{"compound": "CoFeTa4O12", "space_group": "Cmmm", "method": "r2SCAN+U", "electron DOS mass m_de [mₑ]": 3.1, "CB effective density of states at 300 K [cm⁻³]": 1.4e+20, "ΔE to next CB (same spin) [eV]": 0.03, "effective mass of holes [mₑ]": 20, "hole DOS mass m_dh [mₑ]": 17, "N_V (300 K) [cm⁻³]": 1.8e+21}
{"compound": "BaPtP2O7", "space_group": "Pnma", "method": "r2SCAN", "average QTAIM charge of Ba [e]": 1.74, "average QTAIM charge of Pt [e]": 0.93, "average QTAIM charge of P [e]": 3.86, "average QTAIM charge of O [e]": -1.49}
{"compound": "IrNaO4Rb3", "space_group": "C2/c", "method": "HSE06", "computed electronic band gap [eV]": 2.5}
{"compound": "Sc2ZrCu9", "space_group": "R-3m", "method": "r2SCAN", "intensity reflection coefficient at 450 nm [%]": 46, "intensity reflection coefficient at 550 nm [%]": 58, "intensity reflection coefficient at 633 nm [%]": 61, "intensity reflection coefficient at 650 nm [%]": 62}
{"compound": "InNi2RhSc4", "space_group": "R-3m", "method": "r2SCAN", "remark": "metallic, and in good metals electrons carry most of the heat", "Pugh's ductility index (B/G)": 2.43, "longitudinal sound velocity [km s⁻¹]": 5.22, "sound velocity v_T (shear mode) [km s⁻¹]": 2.69, "average sound velocity [km s⁻¹]": 3.01, "T_Debye [K]": 344, "κ_L,min [W/m-K]": 0.87}
{"compound": "Ga2Mg3", "space_group": "P4/mbm", "method": "r2SCAN", "wavelength of the dip in R(λ) [nm]": 460, "dip reflectance [%]": 73}
{"compound": "Ca2PdCu4As3", "space_group": "P-4m2", "method": "r2SCAN", "L*": 75, "CIELAB a*": -2, "CIELAB yellow-blue coordinate b*": 11, "CIELAB chroma C*": 11}
{"compound": "MgCdSnF6", "space_group": "P312", "method": "r2SCAN", "average QTAIM charge of Mg [e]": 1.79, "average QTAIM charge of Cd [e]": 1.49, "average QTAIM charge of Sn [e]": 1.71, "average QTAIM charge of F [e]": -0.83}
{"compound": "In2Pd3Zn2", "space_group": "C2/m", "method": "r2SCAN", "Pd 4d orbital occupancy per atom": 9.4, "palladium 4d band centre (filled states only, Fermi level at zero) [eV]": -3.31, "Zn 3d orbital occupancy per atom": 10, "zinc 3d band centre (filled states only, Fermi level at zero) [eV]": -7.56, "In 5s orbital occupancy per atom": 1.2, "indium 5s band centre (filled states only, Fermi level at zero) [eV]": -6.29}
{"compound": "Cl4IIn5", "space_group": "C2/m", "method": "r2SCAN+rVV10 shifted to the HSE06 gap", "computed energy difference ΔE (absorption onset minus band gap) [eV]": 0.08, "direct absorption edge (α = 10 μm⁻¹) [eV]": 2.39, "direct optical absorption coefficient α at λ = 589 nm [per μm]": 2.7, "ideal solar cell efficiency for a 0.5 μm thick absorber with direct absorption only [%]": 28.4}
{"compound": "As2AuBa4Bi2", "space_group": "C2/m", "method": "r2SCAN+rVV10", "unscreened Drude plasma energy [eV]": 1.73, "smallest principal Drude plasma energy ħω_p [eV]": 0.25, "lowest bulk plasmon energy [eV]": 0.74, "threshold photon energy ħω_ib for interband absorption [eV]": 0.73, "width of the transparent window on the high-energy side of the plasmon [eV]": 0.00, "percentage of solar radiation absorbed by an opaque slab [%]": 61}
{"compound": "AlPt6Zn", "space_group": "P4/mmm", "method": "r2SCAN", "absorption cross section per unit volume of a small sphere in water from 400 to 700 nm [μm²/μm³]": 11, "absorption cross section per unit volume of a small sphere in water from 700 to 1350 nm [μm²/μm³]": 4.9}